gas-phase dissociative electron attachment e⁻ + SiF3(OEt) → SiF2(OEt) + F⁻ by B2GP-PLYP-D3(BJ)//ωB97X-D3(BJ) (remark: not checked against measurements) -> thermodynamic threshold energy at 0 K 3.62 eV
PtCl2(CO)2···CH3OH precursor complex on the gas-phase oxidative-addition pathway to PtH(CH3O)Cl2(CO)2, spin-zero state by ωB97X-D3(BJ) -> length of the O–H bond that is cleaved in the reaction 0.97 Å, Mayer bond order for the oxygen–hydrogen bond that undergoes cleavage in the reaction 0.95, r_Pt–O (bond formed during the reaction) 3.27 Å, MBO(Pt–O) for the bond formed during the reaction 0.05, r_Pt–H (bond formed during the reaction) 3.13 Å, MBO(Pt–H) for the bond formed during the reaction 0.00
N_O in amorphous In-Zn oxide (In:Zn = 2:1), O site, original bond lengths 1.90 Å (Zn), 2.05 Å (In), 2.08 Å (In) by r2SCAN meta-GGA (remark: a learned potential made the glass; not checked against measurements, and a related check on crystals missed; a single hole may be bound too weakly; one site in one model) -> (+/0) defect level below the bottom of the conduction band 0.19 eV, (+/0) defect level above the top of the valence band 0.72 eV
Si2N2O with an amorphous structure, one Ne atom by r2SCAN on r2SCAN+rVV10 geometries (remark: not checked against measurements; a learned potential made the glass) -> median of ETS − E_gas for permeation over 5 cells (TS: highest point of the easiest path through the glass, gas: free-gas reference state) 1.88 eV, 5-cell median of the bottleneck energy on the easiest diffusion path through the glass, relative to the most stable site 1.79 eV